Ag2Al2SO3 in C2, #5
functional: HSE
effective mass of electrons: 0.30 m0

ScBiSb2Se6 in Cm, #8, 2D sheet, 2 ML
functional: HISS
effective mass of electrons: 0.20 m0

Be2SnSiAs4 in I-4, #82
functional: HSE
effective mass of electrons: 0.29 m0

BeZnTe2 in Pna2_1, #33
functional: rSCAN
remark: doubtful
effective mass of electrons: 0.30 m0

HfTiSnS6 in R3, #146
functional: MS1
effective mass of electrons: 0.86 m0

BaAgCuS2 in Cmme, #67
functional: GGA-PBEsol
remark: doubtful
effective mass of electrons: 0.49 m0

Na3LiO4 in Cm, #8
functional: GGA-PBEsol
effective mass of electrons: 0.93 m0

Pb4CdTe2S3 in Immm, #71
functional: SCAN
effective mass of electrons: 0.19 m0

B3 magnesium selenide
functional: LDA
effective mass of electrons: 0.17 m0

Zr3Ni4BiAsSb2 in I222, #23
functional: r²SCAN
effective mass of electrons: 0.46 m0

Na2Nb2Se3S in P3m1, #156
functional: r²SCAN
effective mass of electrons: 0.59 m0

CdZn4S4Se in I-4m2, #119
functional: r2SCAN+D4
effective mass of electrons: 0.18 m0